First-principles data

We ran PET-OMAD-S (machine-learned potential) on Nb₂TiRe (space group P2/m) ((001) plane strained biaxially by -1.2%) and found that its frequency of the lowest Γ-point optical mode (negative values denote imaginary frequencies) is 143.3 cm⁻¹.